| Crystal | Space group | Case | Method | Remark | Result |
|---|---|---|---|---|---|
| bare (110)-oriented tantalum surface | - | C atom (in C8H13Pt; bonded to H and 2 C, and to 2 Ta of the surface) of reacted Pt(MeCp)Me3 (split into C8H13Pt (on Ta) and CH3 (on Ta)), 0.81 nm⁻² coverage | r²SCAN ΔSCF on r²SCAN+rVV10 geometries | its lab check passed, but had no case like this; other products may be lower | BE(C 1s) relative to the Fermi edge with single-line experimental calibration 284.01 eV |
| β-ZrF₄(100) with one extra ZrF₄ unit | - | reaction Zr(acnac)2* + F* + Hacnac(g) → Zr(acnac)3* + HF(g) (acnac = 4-iminopent-2-en-2-olate) at the added Zr atom (originally bonded to 6 F), surface unit cell of 1.54 nm² | RPBE//r²SCAN+rVV10 | not checked against measurements; a state may be metastable | ΔE of ligand uptake 1.16 eV |
| rutile GeO₂ | No. 136 | substitutional mercury impurity at the germanium site, charge -1, spin 1/2, about D2h symmetry, nucleus: O with 2 Ge at 1.78 Å and 1 Hg at 2.15 Å, 2.15 Å from the atom with the most spin, mean of 2 alike | PBEsol on HSE06 geometries | - | isotropic part of the ¹⁷O hyperfine tensor 8.50 MHz; uniaxial hyperfine constant b of the oxygen-17 nucleus (A∥ = a + 2b) -0.01 MHz; ¹⁷O quadrupole coupling constant 6.74 MHz; local spin population from Voronoi analysis -0.004 electrons |
| monoclinic HfO₂ | - | rhodium at an interstitial site, ground-state structure at each charge state q | HSE | not checked against measurements | (2+/+) thermodynamic transition level above the valence band edge 2.19 eV; pressure dependence of the (+2/+1) level above EV, d(ET − EV)/dP 4 meV/GPa; pressure coefficient of the depth of the (+2/+1) charge transition level below the conduction band edge -4 meV/GPa |
| am-Ga₂O₃ | - | O atom (bonded to 3 Ga; 2.65 Å from the defect) at an O vacancy with one H 2.3 Å away (charge -1; as H on metal; the missing O was bonded to 3 Ga; the metals nearest to the vacant site are Ga at 1.0 Å, Ga at 1.7 Å, Ga at 3.0 Å, Ga at 3.5 Å and Ga at 3.6 Å) | r²SCAN | not checked against measurements; a learned potential made the glass; metals trap two of the electrons; includes a lasting rearrangement of the glass; without the cell's charged background, about 0.2 eV higher per unit of positive charge; with the core hole its sign may differ | O 1s BE shift (initial state only) vs. mean O BE of the defect-free film 0.77 eV; initial-state contribution to the O 1s binding energy shift, referenced to the same atom with no defect present -0.20 eV |
| α-quartz SiO₂ | - | complex formed by hydrogen at an interstitial site and a substitutional phosphorus impurity at the silicon site, spin-polarized, total moment 0 μB at charge state +2 and 1 μB at charge state +1 | r²SCAN | it has rearranged away from the named sites; one charge is never the lowest (negative U); the pair isn't bound at some charges; this method missed its lab check | (2+/+) thermodynamic transition level above the valence band edge 2.82 eV; (2+/+) thermodynamic transition level below the conduction band edge 3.79 eV |
| hydroxylated m-ZrO₂(-111) slab with 4.5 bridge-bonded OH per nm² of surface | - | intact adsorbed N2H4, 0.75 nm⁻² coverage | r²SCAN on r²SCAN+rVV10 geometries | - | adsorbate-induced vacuum level shift relative to the adsorbate-free surface -0.44 eV |
| cyclo[C(CH3)CH2CH2CH2CH2] adsorbed on Hf/N-terminated HfN(100) | - | - | rev-vdW-DF2 | this method missed its lab check | ΔE_form (ref. CH₄(g) and H₂(g)) 3.63 eV |